{"compound": "Ba2Zn4InSi3", "space_group": "P-4m2", "method": "DFT (r2SCAN)", "states at the Fermi level per eV per atom of its element (Ba 5d)": 0.25, "states at the Fermi level per eV per atom of its element (Zn 3d)": 0.010, "states at the Fermi level per eV per atom of its element (In 5s)": 0.066, "states at the Fermi level per eV per atom of its element (In 5p)": 0.31, "states at the Fermi level per eV per atom of its element (Si 3p)": 0.29}
{"compound": "CaScAg4", "space_group": "Cmmm", "method": "DFT (r2SCAN)", "states at the Fermi level per eV per atom of its element (Ca 3d)": 0.49, "states at the Fermi level per eV per atom of its element (Sc 3d)": 1.29, "states at the Fermi level per eV per atom of its element (Ag 4d)": 0.026}